Calculated properties

formula  symmetry  system  theory  remark  result
orthorhombic Fe3Al2  Fdd2  -0.8% equibiaxial strain in (010)  GGA-PBEsol  -  DOS near EF (about ±0.2 eV) 0.785 states/eV per atom; spin polarization near the Fermi level -34.95 %; largest atomic spin magnetic moment 2.026 μ_B; strain-induced change in total energy 1.569 meV per atom; average in-plane normal stress (+ tensile, − compressive) -2.458 GPa
TiVMoGa4  I-4m2  -  DFT-LDA  -  DOS near EF (about ±0.2 eV) 0.653 states/eV per atom
tetragonal NpAsS  P4/nmm  +1% equibiaxial strain in (001)  r²SCAN  -  DOS near EF (about ±0.2 eV) 0.541 states/eV per atom; spin polarization near the Fermi level 72.01 %; largest atomic spin magnetic moment 3.570 μ_B; strain-induced change in total energy 2.910 meV per atom; average in-plane normal stress (+ tensile, − compressive) 2.062 GPa
orthorhombic ordered SnS1.5Se0.5  Fmm2  at 12 gigapascals  r2SCAN+D3(BJ)  -  DOS near EF (about ±0.2 eV) 0.375 states/eV per atom
tetragonal Sc2FeGa4Sn2  I4/mmm  -0.75% equibiaxial strain in (001)  r²SCAN  doubtful  DOS near EF (about ±0.2 eV) 0.238 states/eV per atom
tetragonal PbPd6Bi  P4/mmm  -  r²SCAN  doubtful  DOS near EF (about ±0.2 eV) 0.478 states/eV per atom
tetragonal MnNi5P  P4/mmm  -  WC  -  DOS near EF (about ±0.2 eV) 0.427 states/eV per atom; spin polarization near the Fermi level 61.46 %; largest atomic spin magnetic moment 3.224 μ_B
tetragonal Ge4SSeTe2  I-42m  -  DFT-LDA  -  DOS near EF (about ±0.2 eV) 0.415 states/eV per atom
tetragonal WIr4Ag3  I4/mmm  -  HSEsol  -  DOS near EF (about ±0.2 eV) 0.682 states/eV per atom
B2 cadmium oxide  -  at 3 gigapascals  vdW-DF-cx  -  DOS near EF (about ±0.2 eV) 0.273 states/eV per atom; mean carrier speed at the Fermi energy 1.615 10⁵ m/s
1T-tantalum disulfide  -  -0.75% axial strain in the [11-20] direction  rMS-RPBEl  -  DOS near EF (about ±0.2 eV) 0.493 states/eV per atom; mean carrier speed at the Fermi energy 5.360 10⁵ m/s
trigonal BaZrPd2Sb2  P-3m1  +3% equibiaxial strain in (0001)  HSE  -  DOS near EF (about ±0.2 eV) 0.280 states/eV per atom